First-principles data

Calculations on H2MnO2 [C2/m] with r2SCAN+rVV10 yield a theoretical max. energy gap near EF of 1.521 eV and a theoretical energy of the lowest unoccupied state relative to the highest occupied state of 1.521 eV.
With HSE06 hybrid DFT, we obtain for YSc₂N₃ [Immm, No. 71] a theoretical band gap Eg of 0.97 eV.
Calculations on the neutral gallium vacancy in ScCu₂GaO₄ [P-3m1, No. 164] (calculated in a cell of 32 atoms) with DFT (PBEsol) yield a M_tot per cell of 3 Bohr magnetons and a maximum site-projected spin moment of 0.214 Bohr magnetons.
With PBEsol+D3, we obtain for a 2D sheet of CdI2-type SnSe₂ (2 layers thick) an ionization potential of 5.91 eV.
With DFT (PBEsol), we obtain for PdPt₂Co₃O₆(010) surface [C2/m, No. 12] (12.7-Å-thick slab) an electron work function of 4.71 eV.
With DFT (PBE), we obtain for Ca₂WSeO₈ [I-4, No. 82] (remark: doubtful) a direction-averaged hole mass mh (harmonic mean) of 4.596 m_0.
Calculations on niobium replacing tungsten in WO₃ [P-42₁m, No. 113] (1 in every 8 substituted) with rSCAN yield a theoretical max. energy gap near EF of 1.601 eV and a theoretical energy of the lowest unoccupied state relative to the highest occupied state of 0.000 eV. As measured, WO3 (P21/c) has a band gap of 2.8 eV (n-type).
With DFT (PBE), we obtain for iron replacing platinum in L10 PtPd (-0.75% equibiaxial strain parallel to (001), Fe doping level 25%) a lattice constant a of 2.772 angstrom, a cell parameter along the c axis of 3.931 angstrom, an average distance from the dopant site to its 12 nearest neighbors of 2.775 angstrom and a relative change in volume per atom of -1.368 %.